Calculated properties

formula, space group, theory, remark, result, expt.
LiBO2 (lithium metaborate), P41212, r²SCAN, -, ΔEf -2.54 eV per atom, LiBO2 (P21/c): formation enthalpy -1032.2 kJ/mol (298.15 K)
perovskite praseodymium scandate, -, GGA-PBE, 4f moments left out, total magnetic moment per atom 0.00 μB/atom, -
NaTe, I4/mcm, r²SCAN, -, ΔEf -0.82 eV per atom, "NaTe (phase not stated): formation enthalpy -41.4 kcal/mol, or -0.898 eV/atom (298 K)"
ZrMnSi, Pnma, r²SCAN, -, shear modulus G 99.4 GPa; Young's modulus 237 GPa, -
MnFeIr, I4mm, r²SCAN, -, atomic volume 13.6 A^3/atom, -
PbBiO2Cl, Cmmm, r2SCAN+rVV10, -, ΔEf -1.49 eV per atom, -
Na2SiO3 (sodium metasilicate), C2/m, r²SCAN, -, crystallographic density Dx 3.57 g/cm^3; decomposition energy (negative if stable) 241 meV/atom; cohesion energy 4.87 eV per atom, Na2SiO3 (Cmc21): density 2.614 g/cm³
Si2BON3, R32, "diffusion Monte Carlo on cohesion (with LDA's fixed nodes, against r2SCAN)", -, DMC correction to E_coh 0.06 eV per atom, -